[PBEsol] Y2NO in R-3m, with the lattice vectors of Sc2NO: electronic DOS in a window of about ±0.2 eV centered on the Fermi energy = 0.185 states/eV per atom, mean Fermi velocity ⟨v_F⟩ = 9.986 10⁵ m/s, Drude ħω_p (rms average over x, y and z) = 7.184 eV, ω_p (basal plane) = 7.167 eV, ω_p ∥ c = 7.219 eV, direction-averaged ρλ = 10.52 10⁻¹⁶ Ω m²
[r²SCAN] Au2HPS4 in P1, +3% (001) biaxial strain: average volume per atom = 25 A^3/atom
[HSE06+D3(BJ)] BiSb3Se6 in Pmn21: average volume per atom = 26 A^3/atom
[optB88-vdW] PdBaGe3 in I4mm, uniaxial [110] strain of -3%: average volume per atom = 22 A^3/atom